DFT results

We ran optB88-vdW on rev-vdW-DF2 geometries on an ordered monolayer of the alcohol C8H18O (R-OH → RO* + H*, R = octyl, H* on a surface anion) on alpha-phase Al₂O₃ with a clean exposed (1-102) plane (remark: this kind of calculation missed its lab check) and found that its packing density with the lowest energy per molecule (out of 2.74 and 4.11) is 4.11 molecules/nm².
When an ordered monolayer of the thiol C6H5F9S (R-SH → RS* + ½ H2, R = 1H,1H,2H,2H-perfluorohexyl) on adsorbate-free Ta(110) surface is calculated with BEEF-vdW on rev-vdW-DF2 geometries (remark: this kind of calculation missed its lab check), the packing density with the lowest energy per molecule (out of 2.61, 3.26 and 3.72) is 3.26 molecules/nm².
When an ordered monolayer of the amine C12H27N (R-NH2 → RNH2*, R = dodecyl) on bare tetragonal SrTiO3(001), TiO2-ended is calculated with optB88-vdW on rev-vdW-DF2 geometries (remark: this kind of calculation missed its lab check), the packing density with the lowest energy per molecule (out of 3.3 and 4.95) is 3.30 molecules/nm².
We ran optB88-vdW on rev-vdW-DF2 geometries on an ordered monolayer of the phosphonic acid C6H6F9O3P (R-PO(OH)2 → RPO3H* + H*, R = 1H,1H,2H,2H-perfluorohexyl, H* on a surface anion) on bare monoclinic ZrO2(-111) (remark: this kind of calculation missed its lab check; at one density or more, protons moved, so the layer isn't quite the equation's product) and found that its packing density with the lowest energy per molecule (out of 2.25 and 3.38) is 2.25 molecules/nm².
When an ordered monolayer of the thiol C11H25NS (R-SH → RS* + ½ H2, R = 11-aminoundecyl) on adsorbate-free Ir(111) surface is calculated with optB88-vdW on rev-vdW-DF2 geometries (remark: this kind of calculation missed its lab check), the packing density with the lowest energy per molecule (out of 3.93, 4.49 and 5.24) is 3.93 molecules/nm².
We ran rev-vdW-DF2 on an ordered monolayer of the phosphonic acid C12H11O3P (R-PO(OH)2 → RPO3H* + H*, R = biphenyl-4-yl, H* on a surface anion) on pristine (10-10) face of AlN (remark: this kind of calculation missed its lab check; at one density or more, protons moved, so the layer isn't quite the equation's product; at one density or more, the molecules pull a cation off the surface, and may etch it) and found that its packing density with the lowest energy per molecule (out of 2.59, 3.24 and 4.32) is 3.24 molecules/nm².
When an ordered monolayer of the thiol C7H8S (R-SH → RS* + ½ H2, R = benzyl) on adsorbate-free Mo(110) surface is calculated with rev-vdW-DF2 (remark: this kind of calculation missed its lab check), the packing density with the lowest energy per molecule (out of 3.58, 4.09 and 4.77) is 3.58 molecules/nm².
When an ordered monolayer of the carboxylic acid C11H5F17O2 (R-COOH → RCOO* + ½ H2, R = 1H,1H,2H,2H-perfluorodecyl) on bare Ni(111) is calculated with optB88-vdW on rev-vdW-DF2 geometries (remark: this kind of calculation missed its lab check), the packing density with the lowest energy per molecule (out of 2.4, 2.75 and 3.21) is 3.21 molecules/nm².
We ran optB88-vdW on rev-vdW-DF2 geometries on an ordered monolayer of the carboxylic acid C13H10O2 (R-COOH → RCOO* + H*, R = biphenyl-4-yl, H* on a surface anion) on bare GaN(10-10) (remark: this kind of calculation missed its lab check) and found that its packing density with the lowest energy per molecule (out of 2.43, 3.04 and 4.06) is 3.04 molecules/nm².
When an ordered monolayer of the thiol C10H5F17S (R-SH → RS* + ½ H2, R = 1H,1H,2H,2H-perfluorodecyl) on adsorbate-free Pt(111) surface is calculated with rev-vdW-DF2 (remark: this kind of calculation missed its lab check), the packing density with the lowest energy per molecule (out of 2.5, 3 and 3.75) is 2.50 molecules/nm².
When an ordered monolayer of the phosphonic acid C12H11O3P (R-PO(OH)2 → RPO3H* + ½ H2, R = biphenyl-4-yl) on adsorbate-free Rh(111) surface is calculated with r²SCAN+rVV10 on rev-vdW-DF2 geometries (remark: this kind of calculation missed its lab check), the packing density with the lowest energy per molecule (out of 3.22, 4.02 and 4.6) is 4.02 molecules/nm².
We ran r²SCAN+rVV10 on rev-vdW-DF2 geometries on an ordered monolayer of the thiol C11H25NS (R-SH → RS* + ½ H2, R = 11-aminoundecyl) on adsorbate-free Co(0001) surface (remark: this kind of calculation missed its lab check) and found that its packing density with the lowest energy per molecule (out of 3.81, 4.76 and 5.44) is 5.44 molecules/nm².
We ran rev-vdW-DF2 on an ordered monolayer of the sulfonic acid C8H18O3S (R-SO3H → RSO3* + H*, R = octyl, H* on a surface anion) on pristine (100) face of MgO (remark: this kind of calculation missed its lab check) and found that its packing density with the lowest energy per molecule (out of 3.25, 3.79 and 4.55) is 3.25 molecules/nm².
We ran BEEF-vdW on rev-vdW-DF2 geometries on an ordered monolayer of the phosphonic acid C8H19O3P (R-PO(OH)2 → RPO3H* + ½ H2, R = octyl) on adsorbate-free Al(111) surface (remark: this kind of calculation missed its lab check) and found that its packing density with the lowest energy per molecule (out of 3.63, 4.15 and 4.84) is 3.63 molecules/nm².
When an ordered monolayer of the alkyne C8H6 (R-C≡CH → RCC* + ½ H2, R = phenyl) on pristine (110) face of NiAl is calculated with BEEF-vdW on rev-vdW-DF2 geometries (remark: this kind of calculation missed its lab check), the packing density with the lowest energy per molecule (out of 3.46 and 4.33) is 3.46 molecules/nm².
When an ordered monolayer of the phosphonic acid C18H39O3P (R-PO(OH)2 → RPO3H* + H*, R = octadecyl, H* on a surface anion) on bare hexagonal La₂O₃(0001) is calculated with rev-vdW-DF2 (remark: this kind of calculation missed its lab check; at one density or more, protons moved, so the layer isn't quite the equation's product; at one density or more, includes a rearrangement of the surface), the packing density with the lowest energy per molecule (out of 2.99, 3.74 and 4.99) is 2.99 molecules/nm².